Calculated properties

YScAl2 in Fm-3m was studied in r2SCAN, where its wavelength (dip in reflectance) equals 430 nm and its reflectance (dip in reflectance) equals 54 %. TlSn2VF8 in P-1 was studied in r2SCAN+U shifted to the HSE06 gap, where its refractive index at long wavelengths equals 1.79, its electronic permittivity equals 3.21, its refractive index at 589 nm equals 1.84, its birefringence at long wavelengths equals 0.109, its birefringence at 589 nm equals 0.138 and its Abbe number equals 24. CrUS4 in P2/m was studied in r2SCAN+rVV10, where its mean Bader charge (Cr) equals 1.39 e, its mean Bader charge (U) equals 2.14 e and its mean Bader charge (S) equals -0.88 e. V4W3Cr2 in C2/m was studied in r2SCAN, where its interband ε2 (0.5 eV) equals 90, its interband ε2 (0.75 eV) equals 52, its interband ε2 (1 eV) equals 36, its interband ε2 (1.25 eV) equals 31, its interband ε2 (1.5 eV) equals 30 and its interband ε2 (2 eV) equals 26. RuPt2 in Immm was studied in r2SCAN, where its states at the Fermi level per eV per atom of its element (Ru 4d) equals 1.75 and its states at the Fermi level per eV per atom of its element (Pt 5d) equals 0.91. Within r2SCAN, Nb3GeC2 in P6_3/mmc is found to have a volume of 13.3 Å³ per atom. La6As2P3S in C2/m was studied in r2SCAN+rVV10, where its permittivity at 633 nm (ε1) equals 8.4 and its permittivity at 633 nm (ε2) equals 7.0. CaHfZr2N4 in Imma was studied in r2SCAN, where its nearest neighbours (Zr–N) equals 2.24 Å, its nearest neighbours (Hf–N) equals 2.29 Å and its nearest neighbours (Ca–N) equals 2.36 Å.